Computed values

r2SCAN run on Ga5RuSc in P4/mmm, Lu_{Sc} defect, 1 out of 4 finished: energy of substitution = 0.0 eV
PBEsol run on As2Ga7P2Sb3 in P1, Cd_{Ga} defect (next to 4 Sb), 1 out of 14 finished: energy of substitution = 0.7 eV
r2SCAN+SOC run on Ba3Cu4P4 in P-3m1, Sr_{Ba} defect (site 2 of 2), 1 out of 9 (remark: doubtful: it includes the strain energy of another functional's geometry) finished: energy of substitution = -0.1 eV
vdW-DF2 run on Cu2MoSe4 in I-42m, W_{Mo} defect, 1 out of 5 (remark: doubtful: it includes the strain energy of another functional's geometry) finished: energy of substitution = 0.2 eV
AM05 run on ordered Mg0.25Cd0.75Te in P-43m, Sb_{Te} defect, 1 out of 16 (remark: doubtful: it includes the strain energy of another functional's geometry) finished: energy of substitution = 1.8 eV
HSE06 run on CdO6Sc2Sn in R3, Ti_{Sc} defect (site 2 of 2), 1 out of 8 (remark: doubtful: it includes the strain energy of another functional's geometry) finished: energy of substitution = 1.9 eV
SevenNet-0 (machine-learned potential) run on hexagonal diamond Si in P63/mmc, Te substituting for Si, 1 in 72 finished: energy of substitution = 0.1 eV
r2SCAN run on AsGeLa2Ni2 in P-6m2, Sr_{La} defect, 1 out of 8 finished: energy of substitution = 1.0 eV
PBEsol run on PtNi2Al3 in P4/mmm, Cd substituting for Al (14-fold site), 1 in 12 (remark: doubtful) finished: energy of substitution = 1.5 eV
LDA run on NaTlS3 in Cm, As substituting for S (next to 2 S), 1 in 18 (remark: doubtful: it includes the strain energy of another functional's geometry) finished: energy of substitution = 0.6 eV
SG4 run on AlCu6Ni in P4/mmm, Pt_{Cu} defect (next to 2 Al, 8 Cu and 2 Ni), 1 out of 24 (remark: doubtful: it includes the strain energy of another functional's geometry) finished: energy of substitution = -0.8 eV
PET-OMAD-S (machine-learned potential) run on Al2InSc5 in I4/mcm, Ti_{Sc} defect (6-fold site), 1 out of 20 finished: energy of substitution = 0.5 eV
LDA run on InScTe3 in Cc, Bi_{Te} defect (next to 1 In and 2 Sc), 1 out of 18 (remark: doubtful: it includes the strain energy of another functional's geometry) finished: energy of substitution = 1.5 eV
r2SCAN-L run on Cs2ErF6Na in I4/mmm, Rb_{Cs} defect, 1 out of 6 (remark: not the ground state; doubtful: it includes the strain energy of another functional's geometry) finished: energy of substitution = -2.6 eV
r2SCAN run on I6Na2Tc in R-3, Se_{I} defect, 1 out of 24 (remark: doubtful: it includes the strain energy of another functional's geometry) finished: energy of substitution = 0.3 eV
r2SCAN+D3(BJ)-ATM run on ordered Cd0.375Hg0.125Zn0.5Te in R3m, Ga_{Zn} defect (site 2 of 4), 1 out of 12 (remark: doubtful: it includes the strain energy of another functional's geometry) finished: energy of substitution = 1.2 eV
PET-OMat-S (machine-learned potential) run on AlO3Sc perovskite in Pnma, Er_{Sc} defect, 1 out of 8 finished: energy of substitution = -0.3 eV
PET-OMAD-S (machine-learned potential) run on stannite CdCu2SiTe4 in I-42m, Zn_{Cu} defect, 1 out of 8 finished: energy of substitution = -0.2 eV
PBEsol run on Al2As3In in P1, P_{As} defect (site 6 of 6), 1 out of 12 finished: energy of substitution = -0.2 eV
PBEsol run on Al3Sb3Ti10 in P-62m, Cd_{Sb} defect, 1 out of 6 finished: energy of substitution = 2.1 eV
LDA run on L12 Pd3Sn in Pm-3m, Ta substituting for Pd, 1 in 24 (remark: doubtful: it includes the strain energy of another functional's geometry) finished: energy of substitution = 0.9 eV
PBEsol run on LaO6Y3 in R3, Hf_{La} defect, 1 out of 4 finished: energy of substitution = 1.9 eV
r2SCAN+SOC run on Mg2Si in Pnma, Ca_{Mg} defect (13-fold site), 1 out of 32 (remark: doubtful: it includes the strain energy of another functional's geometry) finished: energy of substitution = -1.1 eV
r2SCAN+SOC run on 2H-AsGa, Bi_{As} defect, 1 out of 24 (remark: doubtful: it includes the strain energy of another functional's geometry) finished: energy of substitution = 1.4 eV